Task: estimate the transition-state theory on ωB97M-V//r2SCAN+rVV10 result for the reaction Ru(tmm)(CO)3 → Ru(tmm)(CO)2* + CO (Ru(tmm)(CO)3 = tricarbonyl(trimethylenemethane)ruthenium) at a full inhibitor layer of butyltrihydroxysilane (bound by Si(nBu)(OH)3 + H* → SiC4H11O2* + H2O; 2.8 per nm²), less one molecule per cell, on amorphous SiO2 with 4.1 OH/nm² (1.45 nm² cell, gas at 10 Pa) (remark: not checked against measurements; one patch of a glass that a learned potential made; the slab has a lower form; with estimated vibrations).
Answer: log10 of the site-normalised net rate (s⁻¹) at 150 °C, parallel reactions not considered -12.3, log10 of the site-normalised net rate (s⁻¹) at 250 °C, parallel reactions not considered -10.3 and log10 of the site-normalised net rate (s⁻¹) at 350 °C, parallel reactions not considered -8.9

Q: What does r2SCAN+rVV10 give for an inhibitor layer of butanethiol (bound by BuSH → C4H9S* + ½ H2) on bare Co(0001) (1.47 nm² cell, 0.7 molecules per nm²)?
A: The vacuum level relative to the Fermi level, E_vac − EF is 4.37 eV.

Task: estimate the HSE06 ΔSCF result for an O atom (bonded to 3 Al at 1.73 to 2.00 Å; 4.0 Å from the defect's centre; 2.6 Å into the amorphous Al2O3 from the interface) at interstitial H (charge -1; 0.3 Å into the amorphous ZrO2 from the interface) in a stack of a-ZrO2 on a-Al2O3 (remark: atoms' shifts narrowly missed their lab check; one small model of the interface).
Answer: XPS binding-energy shift of O 1s from the same atom's defect-free value -0.22 eV

Task: estimate the r2SCAN result for Ir_Hf in monoclinic hafnia in P2_1/c (net spin 0 μB at charge -5 and 1 μB at charge -6, in a metastable form at charge -5) (remark: the same atoms are lower as another defect; an unsure charge correction; one charge would lose its carrier to a band).
Answer: mass-weighted atomic displacement between the relaxed -5 and -6 charge states 4.74 amu^½ Å and maximum displacement of any atom between the q = -5 and q = -6 geometries 0.38 Å

Q: What does ωB97M-V/SMD//B3LYP-D4 with no outer waters and a literature proton hydration energy give for the aqueous hydrolysis step [Ge(HPO4)(OH)3]⁻ + H2O → [Ge(HPO4)(OH)4]²⁻ + H⁺ (ligand, in any protonation state: phosphate) (remark: this method missed its lab check; the method's mean absolute error on like measurements is 4.1 log units)?
A: The −log₁₀ Ka (T = 25 °C) is 6.6 and the standard reaction Gibbs energy at 25 °C is 37.8 kJ/mol.

Q: What does PBEsol give for V_Si in palladium silicide (Pd2Si) in P-62m (remark: the same calculation in r2SCAN missed its lab check on diffusion in compounds; the crystal distorts easily, so it may depend on the cell)?
A: The activation energy for migration along [001] is 0.05 eV and the activation energy for diffusion along c (formation + migration), stoichiometric crystal at 300 °C is 1.81 eV.

Q: What does HSE06 ΔSCF on r2SCAN geometries give for the nearest metal to an H on metal at an O vacancy holding one H (charge +1) in reduced-density amorphous InGaZnO4 (ρ = 4.75 g cm⁻³) (remark: not checked against measurements; a learned potential made the glass; without the cell's charged background, about 0.2 eV higher per unit of positive charge; some sites include a lasting rearrangement of the glass)?
A: The Ga 2p core-level shift (CLS) averaged over 12 Ga sites and referenced to the mean Ga binding energy in the defect-free film is 0.39 eV, the minimum Ga 2p core-level binding-energy shift over 12 Ga sites (relative to the Ga mean in the defect-free film) is -0.12 eV, the ΔBE(Ga 2p) relative to the Ga mean in the defect-free film (max of 12 Ga sites) is 1.01 eV, the In 3d core-level shift (CLS) averaged over 7 In sites and referenced to the mean In binding energy in the defect-free film is 0.25 eV, the minimum In 3d core-level binding-energy shift over 7 In sites (relative to the In mean in the defect-free film) is -0.05 eV and the ΔBE(In 3d) relative to the In mean in the defect-free film (max of 7 In sites) is 0.53 eV.

Q: What does HSE06 ΔSCF on r2SCAN+rVV10 geometries give for Si0.5Ge0.5(100)-(2×1) with the dangling bond of every dimer atom saturated by one H (remark: one random arrangement of the alloy)?
A: The bulk-like Si 2p3/2 binding energy at about 4 Å depth (vacuum-level reference, calibrated using one measured line) is 104.00 eV.

Task: estimate the harmonic transition-state theory on RPBE//rev-vdW-DF2 result for surface decomposition of SiHF3* to SiF3* + H* on the Si termination of CoSi2(111) (remark: DFT didn't follow the whole path).
Answer: log10 kf(200 °C) in s⁻¹ 4.6, log10 kf(300 °C) in s⁻¹ 5.9, log10 kf(400 °C) in s⁻¹ 6.8, log10 of the reverse rate coefficient in s⁻¹ per surface site at 300 °C, for unit coverages of the reacting species 0.8 and log10 of the reactive sticking probability at 300 °C -10.3

Q: What does HSE06 (partly with r2SCAN force constants) + T-matrix and Boltzmann transport give for H on P's site in zinc-blende GaP in F-43m (charge +2, H relaxed off the site, no free-carrier scattering) (remark: the same calculation in r2SCAN missed its lab check on dopants that give free carriers; the defect's scattering is probably a little low; rough, as an atom is too loosely held to be harmonic)?
A: The lattice contribution to the thermal conductivity at room temperature with 1 × 10¹⁷ defects per cm³ is 111 W/m·K, the lattice thermal conductivity κL (300 K, 1e18 defects/cm³) is 94.6 W/m·K, the lattice thermal conductivity at room temperature for a defect concentration of 1 × 10¹⁹ cm⁻³ is 56.8 W/m·K and the lattice thermal conductivity (LTC) with 1 × 10^20 defects/cm^3 at room temperature is 25.3 W/m·K.

Q: What does HSE06 + transition-state theory with r2SCAN prefactors give for V_O in amorphous In-Ga-Zn-O (In:Ga:Zn = 1:3:2 at. ratio) (168-atom sample no. 7) (remark: a learned potential made the glass; not checked against measurements)?
A: The activation energy for defect diffusion (charge +2, 100–400 °C) is 1.33 eV and the Arrhenius pre-exponential of the diffusivity as log10(D0 in cm²/s), q = +2, T = 100–400 °C is -1.3.

Task: estimate the ωB97M-V//ωB97X-D3(BJ) result for gaseous ZnEt2(NH3) (name: amminediethylzinc) (remark: not checked against measurements; more diffuse functions might bind the anion more; the ion is at best metastable; a dipole-bound anion wouldn't show in this basis).
Answer: adiabatic electron affinity EA_ad (anion fragments into a weakly bound complex) -0.61 eV

Q: What does rev-vdW-DF2//r2SCAN+rVV10 give for the reaction PH3 → PH2* + H* (with the H going to the surface's O) on amorphous Al2O3 with 7.2 OH per nm² (1.11 nm² cell) (remark: r2SCAN+rVV10 missed its lab check on barriers; includes a surface proton's move; one patch of a glass that a learned potential made; other bonds change too; the slab has a lower form)?
A: The activation barrier from the adsorbed state is 1.32 eV.

Task: estimate the dielectric-dependent range-separated hybrid r2SCAN result for free-standing 2H-MoSe2 monolayer with N replacing one Se atom and a neighbouring Se atom missing from the same plane.
Answer: charge state with the lowest formation energy at midgap EF -1 e, highest stable charge state 1 e and most negative stable charge state -1 e

Q: What does r2SCAN+rVV10 give for the reaction Te (adatom) + Si (top layer) → Te (top layer) + Si (adatom) (incorporation of an adatom) on clean Si(001)-2×1 at an in-plane strain of +1.5% (2.44 nm² cell) (remark: not checked against measurements; includes a change in the dimers' buckling and spins)?
A: The incorporation energy (negative if favorable) is 0.44 eV.

Task: estimate the HSE06 (partly with r2SCAN force constants) + T-matrix and Boltzmann transport result for P_B in c-boron nitride (charge +1, 1 unpaired electron, no free-carrier scattering, 1e20 defects/cm³) (remark: the same calculation in r2SCAN missed its lab check on dopants that give free carriers; the defect's scattering is probably a little low; leaves out scattering by the defect's spin or reorientation).
Answer: reduction in lattice thermal conductivity at room temperature 45 % and increase in inverse thermal conductivity at room temperature 0.90 m K/kW